HSE06 gives a fluorine–nitrogen defect pair (F$_{O}$–N$_{O}$) in monoclinic HfO$_2$ [P2$_1$/c] (in its lowest form at each charge) (remark: the pair may not be bound; not checked against measurements) a relaxation volume (charge +3, Fermi level at the valence band top) of 4.5 Å³ and a relaxation volume (charge +3, Fermi level at the conduction band bottom) of 4.7 Å³. HSE06 predicts that germanium incorporated on the phosphorus sublattice in InP (in its lowest form at each charge) has a relaxation volume (charge 0) of 7.9 Å³, a slope of the formation energy with tensile biaxial strain in the (001) plane (charge 0) of -32 meV/%, a slope of the formation energy with tensile strain under uniaxial stress along [110] (charge 0, minimum over orientations) of -33 meV/% and a slope of the formation energy with tensile strain under uniaxial stress along [110] (charge 0, maximum over orientations) of 1 meV/%. r²SCAN gives Pt on Co's site next to a vacancy of Co in fluorite-type CoSi2 [Fm-3m] (in the lowest form on its migration path) (remark: a rival form or path lies close; not checked against measurements) a relaxation volume of 4.8 Å³. HSE06 gives vanadium incorporated on the silicon sublattice in α-quartz SiO$_2$ (in its lowest form at each charge) (remark: not checked against measurements) a relaxation volume (charge 0) of 11.4 Å³. r²SCAN gives a nitrogen–oxygen defect pair (N$_{C}$–O$_{C}$) in 4H-SiC [P6$_3$mc] (in its lowest form at each charge) (remark: the pair may not be bound; not checked against measurements) a relaxation volume (charge +2, Fermi level at the valence band top) of -0.8 Å³, a relaxation volume (charge +2, Fermi level at the conduction band bottom) of -0.1 Å³, a slope of the formation energy with tensile biaxial strain in the (001) plane (charge +2, Fermi level at the valence band top) of -108 meV/%, a slope of the formation energy with tensile strain under uniaxial stress along [100] (charge +2, Fermi level at the valence band top, minimum over orientations) of -109 meV/% and a slope of the formation energy with tensile strain under uniaxial stress along [100] (charge +2, Fermi level at the valence band top, maximum over orientations) of 38 meV/%. DD-r2SCAN predicts that N on O's site in Cu2O [Pn-3m] (in its lowest form at each charge) (remark: not checked against measurements) has a relaxation volume (charge 0) of -1.4 Å³. HSE06 gives a lithium–lithium defect pair (Li$_{Ga}$–Li$_{Ga}$) in β-Ga$_2$O$_3$ [C2/m] (in its lowest form at each charge) (remark: not checked against measurements) a relaxation volume (charge 0) of 7.6 Å³, a slope of the formation energy with tensile biaxial strain in the (001) plane (charge 0) of -283 meV/% and a slope of the formation energy with tensile strain under uniaxial stress along [100] (charge 0) of -202 meV/%. HSE06 predicts that iron incorporated on the aluminum sublattice in AlN (in its lowest form at each charge) (remark: not checked against measurements) has a relaxation volume (charge 0) of 2.7 Å³, a slope of the formation energy with tensile biaxial strain in the (001) plane (charge 0) of -56 meV/% and a slope of the formation energy with tensile strain under uniaxial stress along [100] (charge 0) of -20 meV/%. HSEsol predicts that a zinc-on-gallium antisite in ZnGaInO$_4$ [P2/m] (with its cations ordered, in its lowest form at each charge) (remark: not checked against measurements) has a relaxation volume (charge +1, Fermi level at the valence band top) of 1.8 Å³ and a relaxation volume (charge +1, Fermi level at the conduction band bottom) of 5.5 Å³. HSE06 gives substitutional yttrium in Si (in its lowest form at each charge) a relaxation volume (charge +1, Fermi level at the valence band top) of 10.7 Å³, a relaxation volume (charge +1, Fermi level at the conduction band bottom) of 7.8 Å³, a slope of the formation energy with tensile biaxial strain in the (001) plane (charge +1, Fermi level at the valence band top, minimum over orientations) of -150 meV/%, a slope of the formation energy with tensile biaxial strain in the (001) plane (charge +1, Fermi level at the valence band top, maximum over orientations) of -48 meV/%, a slope of the formation energy with tensile strain under uniaxial stress along [110] (charge +1, Fermi level at the valence band top, minimum over orientations) of -96 meV/% and a slope of the formation energy with tensile strain under uniaxial stress along [110] (charge +1, Fermi level at the valence band top, maximum over orientations) of -23 meV/%. r²SCAN gives O migration by the interstitial mechanism in Mo3Al [Pm-3n] (at the highest saddle for diffusion in three dimensions, O next to 4 Mo and 1 Al) (remark: rough, from a coarse k-mesh) a relaxation volume of 10.9 Å³. r²SCAN predicts that Cl migration by the interstitial mechanism in CuAl2 [I4/mcm] (at the highest saddle for diffusion along [001], Cl next to 2 Al, host Al displaced off the lattice sites) (remark: rough, from a coarse k-mesh) has a relaxation volume of 27.9 Å³. r²SCAN predicts that substitutional yttrium in Ru [P6$_3$/mmc] has a relaxation volume (216-site supercell) of 10.4 Å³, a distance from the defect atom to the nearest Ru atom of 2.75 Å and a Bader charge of the Y defect atom of 1.47 e. DD-r2SCAN predicts that copper incorporated on the silicon sublattice in zinc-blende SiGe (an ordered alloy, in its lowest form at each charge) (remark: the spin is unsure; not checked against measurements) has a relaxation volume (charge 0) of -1.0 Å³, a slope of the formation energy with tensile biaxial strain in the (001) plane (charge 0, minimum over orientations) of 7 meV/%, a slope of the formation energy with tensile biaxial strain in the (001) plane (charge 0, maximum over orientations) of 7 meV/%, a slope of the formation energy with tensile strain under uniaxial stress along [110] (charge 0, minimum over orientations) of 3 meV/% and a slope of the formation energy with tensile strain under uniaxial stress along [110] (charge 0, maximum over orientations) of 3 meV/%. HSE06 predicts that an aluminum–nitrogen defect pair (Al$_{Hf}$–N$_{O}$) in ZrHfO$_4$ [Pc] (an ordered alloy, in its lowest form at each charge) (remark: the pair may not be bound; not checked against measurements) has a relaxation volume (charge -2, Fermi level at the valence band top) of 0.3 Å³, a relaxation volume (charge -2, Fermi level at the conduction band bottom) of -3.2 Å³, a slope of the formation energy with tensile biaxial strain in the (001) plane (charge -2, Fermi level at the valence band top) of 42 meV/% and a slope of the formation energy with tensile strain under uniaxial stress along [100] (charge -2, Fermi level at the valence band top) of 46 meV/%. r²SCAN predicts that an iron interstitial defect in GaN (in its lowest form at each charge) (remark: not checked against measurements) has a relaxation volume (charge +3, Fermi level at the valence band top) of 15.7 Å³, a relaxation volume (charge +3, Fermi level at the conduction band bottom) of 32.9 Å³, a slope of the formation energy with tensile biaxial strain in the (001) plane (charge +3, Fermi level at the valence band top) of -387 meV/% and a slope of the formation energy with tensile strain under uniaxial stress along [100] (charge +3, Fermi level at the valence band top) of -131 meV/%.